Computed values

crystal  space group  theory  result
K2YSbSe4  P2/m, #10  r2SCAN+rVV10  hole effective mass along [100] 0.39 mₑ; effective hole mass parallel to b 1.8 mₑ; out-of-plane hole effective mass (⊥ ab) 17 mₑ
PuSe2Br2  P-1, #2  r2SCAN+rVV10  hole effective mass mh* at 12° from the (100) normal 35 mₑ
NASICON-type silver zirconium phosphate  -  r²SCAN  mh (∥ ab) 6.8 mₑ; effective mass of holes in the c direction 2.8 mₑ
RbMnBi  P4/nmm, #129  r2SCAN+rVV10  mh (∥ ab) 0.47 mₑ